DFT results

With r2SCAN+SOC, we obtain for the point defect Bi_{S} in Pb7S2Se5 in #12 (substituted fraction x = 1/6) (remark: doubtful: it includes the strain energy of another functional's geometry) a substitution energy of 2.07 eV.

Calculations on Na substituting for Si in Cr3Si in Pm-3n (1 in 8) with LDA (remark: doubtful: it includes the strain energy of another functional's geometry) yield a substitution energy of 6.51 eV.